Calculated properties

| crystal | space group | system | theory | result |
|---|---|---|---|---|
| MnCa2O2Cl2 | I4/mmm, tetragonal | - | r²SCAN | D(E) averaged from about 0.2 eV below to about 0.2 eV above EF 0.218 states/eV per atom; spin polarisation in the vicinity of the Fermi level -73.76 %; max. atomic spin moment ms 4.087 Bohr magnetons |
| CuRuNb | P63/mmc, hexagonal | at the lattice parameters of NbRuIr | r²SCAN | D(E) averaged from about 0.2 eV below to about 0.2 eV above EF 0.799 states/eV per atom; direction-averaged ωp 3.323 eV; bare in-plane plasma frequency ωp,ab 3.217 eV; free-carrier plasma energy in the c direction 3.526 eV; ⟨ρλ⟩ (orientational average) 14.65 10⁻¹⁶ Ω m²; in-plane ρλ product 16.20 10⁻¹⁶ Ω m² |
| PtLa2Ba | R3m, rhombohedral | at the lattice parameters of BaLa2Co | rev-vdW-DF2 | D(E) averaged from about 0.2 eV below to about 0.2 eV above EF 1.334 states/eV per atom; mean Fermi speed 1.983 10⁵ m/s |
| CdSrSi | P63/mmc, hexagonal | at the lattice parameters of SrAgSi | SCAN | D(E) averaged from about 0.2 eV below to about 0.2 eV above EF 0.288 states/eV per atom |